compound	system	method	remark	change in electronic energy from quartet to doublet [eV]
gaseous Cr(CO)4(PMe3)⁺	quartet, cation of: tetracarbonyl(trimethylphosphine)chromium	r2SCAN-D4//ωB97X-D3(BJ)	a ground state's spin is unsure	-0.20